Ca2 Co1 Mg1 Rh1 (C2/c, monoclinic) / r2SCAN (remark: doubtful: the cell and its end members may not have kept one structure) / energy of mixing from Ca2MgRh2 and Ca2MgCo2 in the Immm structure -20.68 meV/atom